1. Li5S2Cl (P21/c): r2SCAN DOS effective mass md* of the conduction band 0.58 m_e, Nc at 300 K 1.1e+19 cm⁻³, energy of the next conduction band above the lowest one 0.00 eV, valence-band hole effective mass 2.4 m_e, density-of-states mass md* for holes 2.5 m_e, effective density of states at the valence band edge at 300 K 1e+20 cm⁻³
2. NiFeSe4 (P21/c): r2SCAN DOS effective mass md* of the conduction band 0.53 m_e, Nc at 300 K 9.7e+18 cm⁻³, CB1–CB2 separation within the CBM spin channel 0.38 eV, valence-band hole effective mass 1.9 m_e, density-of-states mass md* for holes 5.4 m_e, effective density of states at the valence band edge at 300 K 3.2e+20 cm⁻³
3. CaPdPt2O6 (Cmmm): r2SCAN DOS effective mass md* of the conduction band 3.5 m_e, Nc at 300 K 1.6e+20 cm⁻³, energy of the next conduction band above the lowest one 0.34 eV, valence-band hole effective mass 1.6 m_e, density-of-states mass md* for holes 4.5 m_e, effective density of states at the valence band edge at 300 K 2.4e+20 cm⁻³
4. CaAl2Se4 (Cccm): r²SCAN+rVV10 DOS effective mass md* of the conduction band 1.1 m_e, Nc at 300 K 2.8e+19 cm⁻³, energy of the next conduction band above the lowest one 0.05 eV, valence-band hole effective mass 0.72 m_e, density-of-states mass md* for holes 1.6 m_e, effective density of states at the valence band edge at 300 K 5e+19 cm⁻³
5. HgCrSbCl6 (P312): r²SCAN+U+rVV10 DOS effective mass md* of the conduction band 11 m_e, Nc at 300 K 8.7e+20 cm⁻³, CB1–CB2 separation within the CBM spin channel 0.00 eV, valence-band hole effective mass 3.8 m_e, density-of-states mass md* for holes 3.4 m_e, effective density of states at the valence band edge at 300 K 1.5e+20 cm⁻³
6. CsAgOsCl6 (C2): r²SCAN+rVV10 DOS effective mass md* of the conduction band 18 m_e, Nc at 300 K 2e+21 cm⁻³, CB1–CB2 separation within the CBM spin channel 0.00 eV, valence-band hole effective mass 4.6 m_e, density-of-states mass md* for holes 6.9 m_e, effective density of states at the valence band edge at 300 K 4.6e+20 cm⁻³
7. CdBe2F6 (C2/c): r2SCAN DOS effective mass md* of the conduction band 0.74 m_e, Nc at 300 K 1.6e+19 cm⁻³, energy of the next conduction band above the lowest one 2.15 eV, valence-band hole effective mass 3.8 m_e, density-of-states mass md* for holes 7.1 m_e, effective density of states at the valence band edge at 300 K 4.8e+20 cm⁻³
8. GeO2 (I-4m2): r2SCAN DOS effective mass md* of the conduction band 0.52 m_e, Nc at 300 K 9.3e+18 cm⁻³, energy of the next conduction band above the lowest one 3.00 eV, valence-band hole effective mass 11 m_e, density-of-states mass md* for holes 7.5 m_e, effective density of states at the valence band edge at 300 K 5.1e+20 cm⁻³
9. Cs3K2VF9 (C2/m): r²SCAN+U DOS effective mass md* of the conduction band 21 m_e, Nc at 300 K 2.5e+21 cm⁻³, CB1–CB2 separation within the CBM spin channel 0.00 eV, energy distance to the bottom of the conduction band of opposite spin 0.72 eV, density-of-states mass md* for holes 16 m_e, effective density of states at the valence band edge at 300 K 1.6e+21 cm⁻³
10. Sr4N2IBr (R-3m): r²SCAN+rVV10 DOS effective mass md* of the conduction band 1.2 m_e, Nc at 300 K 3.5e+19 cm⁻³, energy of the next conduction band above the lowest one 0.43 eV, valence-band hole effective mass 13 m_e, density-of-states mass md* for holes 25 m_e, effective density of states at the valence band edge at 300 K 3.1e+21 cm⁻³
11. Na2CdCoO4 (I-4): r²SCAN+U DOS effective mass md* of the conduction band 11 m_e, Nc at 300 K 9.2e+20 cm⁻³, CB1–CB2 separation within the CBM spin channel 0.00 eV, valence-band hole effective mass 18 m_e, density-of-states mass md* for holes 15 m_e, effective density of states at the valence band edge at 300 K 1.5e+21 cm⁻³
12. C8H24Ge4MnN2S10 (I-4): r²SCAN+rVV10 DOS effective mass md* of the conduction band 2.8 m_e, Nc at 300 K 1.1e+20 cm⁻³, CB1–CB2 separation within the CBM spin channel 0.09 eV, valence-band hole effective mass 14 m_e, density-of-states mass md* for holes 5.5 m_e, effective density of states at the valence band edge at 300 K 3.2e+20 cm⁻³
13. Rb2K3IO6 (C2/m): r2SCAN DOS effective mass md* of the conduction band 0.50 m_e, Nc at 300 K 9e+18 cm⁻³, energy of the next conduction band above the lowest one 3.09 eV, valence-band hole effective mass 11 m_e, density-of-states mass md* for holes 16 m_e, effective density of states at the valence band edge at 300 K 1.6e+21 cm⁻³
14. C4H10Cl2GaN (P21/c): r²SCAN+rVV10 DOS effective mass md* of the conduction band 0.76 m_e, Nc at 300 K 1.6e+19 cm⁻³, energy of the next conduction band above the lowest one 0.22 eV, valence-band hole effective mass 5.9 m_e, density-of-states mass md* for holes 7.2 m_e, effective density of states at the valence band edge at 300 K 4.9e+20 cm⁻³
15. C8H12MnN10O2 (Cc): r²SCAN+rVV10 DOS effective mass md* of the conduction band 10 m_e, Nc at 300 K 8.2e+20 cm⁻³, CB1–CB2 separation within the CBM spin channel 0.16 eV, density-of-states mass md* for holes 19 m_e, effective density of states at the valence band edge at 300 K 2.1e+21 cm⁻³, spacing between the uppermost valence band and the next one of like spin 0.28 eV
16. Na8As2S (C2/m): r2SCAN DOS effective mass md* of the conduction band 0.14 m_e, Nc at 300 K 1.4e+18 cm⁻³, energy of the next conduction band above the lowest one 1.88 eV, valence-band hole effective mass 0.88 m_e, density-of-states mass md* for holes 1.9 m_e, effective density of states at the valence band edge at 300 K 6.5e+19 cm⁻³
17. Cu3PO4 (P-3m1): r2SCAN DOS effective mass md* of the conduction band 1.2 m_e, Nc at 300 K 3.5e+19 cm⁻³, energy of the next conduction band above the lowest one 1.22 eV, valence-band hole effective mass 3.7 m_e, density-of-states mass md* for holes 10 m_e, effective density of states at the valence band edge at 300 K 8.4e+20 cm⁻³
18. CaCuO2 (P21/c): r2SCAN DOS effective mass md* of the conduction band 8.4 m_e, Nc at 300 K 6.1e+20 cm⁻³, CB1–CB2 separation within the CBM spin channel 0.00 eV, valence-band hole effective mass 3.0 m_e, density-of-states mass md* for holes 4.2 m_e, effective density of states at the valence band edge at 300 K 2.1e+20 cm⁻³
19. BaCa2F7 (C2/m): r2SCAN DOS effective mass md* of the conduction band 15 m_e, Nc at 300 K 1.4e+21 cm⁻³, valence-band hole effective mass 3.7 m_e, density-of-states mass md* for holes 4.3 m_e, effective density of states at the valence band edge at 300 K 2.2e+20 cm⁻³, spacing between the uppermost valence band and the next one of like spin 0.05 eV
20. C18H24MgN2O10 (P-1): r²SCAN+rVV10 DOS effective mass md* of the conduction band 8.8 m_e, Nc at 300 K 6.6e+20 cm⁻³, energy of the next conduction band above the lowest one 0.00 eV, valence-band hole effective mass 3.3 m_e, density-of-states mass md* for holes 5.4 m_e, effective density of states at the valence band edge at 300 K 3.2e+20 cm⁻³
21. CdSO3-II (P21/c): r2SCAN DOS effective mass md* of the conduction band 1.1 m_e, Nc at 300 K 2.8e+19 cm⁻³, energy of the next conduction band above the lowest one 0.22 eV, valence-band hole effective mass 3.3 m_e, density-of-states mass md* for holes 3.1 m_e, effective density of states at the valence band edge at 300 K 1.4e+20 cm⁻³
22. NaScS2 (R-3m): r2SCAN DOS effective mass md* of the conduction band 2.0 m_e, Nc at 300 K 7e+19 cm⁻³, energy of the next conduction band above the lowest one 1.65 eV, valence-band hole effective mass 0.75 m_e, density-of-states mass md* for holes 1.7 m_e, effective density of states at the valence band edge at 300 K 5.5e+19 cm⁻³
23. H14SiC4N2F6 (P-1): r²SCAN+rVV10 DOS effective mass md* of the conduction band 1.7 m_e, Nc at 300 K 5.3e+19 cm⁻³, energy of the next conduction band above the lowest one 0.84 eV, valence-band hole effective mass 8.1 m_e, density-of-states mass md* for holes 9.8 m_e, effective density of states at the valence band edge at 300 K 7.7e+20 cm⁻³
24. weberite-type Nd3NbO7 (Cmcm): r2SCAN DOS effective mass md* of the conduction band 7.3 m_e, Nc at 300 K 5e+20 cm⁻³, energy of the next conduction band above the lowest one 0.18 eV, valence-band hole effective mass 1.9 m_e, density-of-states mass md* for holes 2.4 m_e, effective density of states at the valence band edge at 300 K 9.2e+19 cm⁻³
25. C17H14Cl2N2O2 (P-1): r²SCAN+rVV10 DOS effective mass md* of the conduction band 4.5 m_e, Nc at 300 K 2.4e+20 cm⁻³, energy of the next conduction band above the lowest one 0.13 eV, valence-band hole effective mass 1.2 m_e, density-of-states mass md* for holes 2.6 m_e, effective density of states at the valence band edge at 300 K 1.1e+20 cm⁻³
26. Sr2BiIn3O8 (R3m): r2SCAN DOS effective mass md* of the conduction band 0.67 m_e, Nc at 300 K 1.4e+19 cm⁻³, energy of the next conduction band above the lowest one 0.93 eV, valence-band hole effective mass 1.2 m_e, density-of-states mass md* for holes 4.6 m_e, effective density of states at the valence band edge at 300 K 2.5e+20 cm⁻³
27. KLaSe2 (P63/mmc): r²SCAN+rVV10 DOS effective mass md* of the conduction band 1.6 m_e, Nc at 300 K 4.9e+19 cm⁻³, energy of the next conduction band above the lowest one 0.24 eV, valence-band hole effective mass 1.3 m_e, density-of-states mass md* for holes 4.9 m_e, effective density of states at the valence band edge at 300 K 2.7e+20 cm⁻³
28. LiYCl4 (I41/a): r2SCAN DOS effective mass md* of the conduction band 8.9 m_e, Nc at 300 K 6.6e+20 cm⁻³, energy of the next conduction band above the lowest one 0.00 eV, valence-band hole effective mass 2.9 m_e, density-of-states mass md* for holes 8.9 m_e, effective density of states at the valence band edge at 300 K 6.6e+20 cm⁻³
29. K4Br3Cl (Cmmm): r²SCAN+rVV10 DOS effective mass md* of the conduction band 0.40 m_e, Nc at 300 K 6.3e+18 cm⁻³, energy of the next conduction band above the lowest one 1.10 eV, valence-band hole effective mass 4.1 m_e, density-of-states mass md* for holes 4.5 m_e, effective density of states at the valence band edge at 300 K 2.4e+20 cm⁻³
30. C20H44N4NiO4P2S4 (P-1): r²SCAN+rVV10 DOS effective mass md* of the conduction band 16 m_e, Nc at 300 K 1.5e+21 cm⁻³, energy of the next conduction band above the lowest one 1.16 eV, density-of-states mass md* for holes 18 m_e, effective density of states at the valence band edge at 300 K 1.9e+21 cm⁻³, energy offset between the first and second valence bands 0.13 eV
31. KCoMnCl6 (P1): r²SCAN+U+rVV10 DOS effective mass md* of the conduction band 9.4 m_e, Nc at 300 K 7.3e+20 cm⁻³, CB1–CB2 separation within the CBM spin channel 2.25 eV, valence-band hole effective mass 6.5 m_e, density-of-states mass md* for holes 6.8 m_e, effective density of states at the valence band edge at 300 K 4.4e+20 cm⁻³
32. ReHCl6 (P-1): r²SCAN+rVV10 DOS effective mass md* of the conduction band 5.8 m_e, Nc at 300 K 3.5e+20 cm⁻³, CB1–CB2 separation within the CBM spin channel 0.62 eV, valence-band hole effective mass 6.4 m_e, density-of-states mass md* for holes 6.2 m_e, effective density of states at the valence band edge at 300 K 3.9e+20 cm⁻³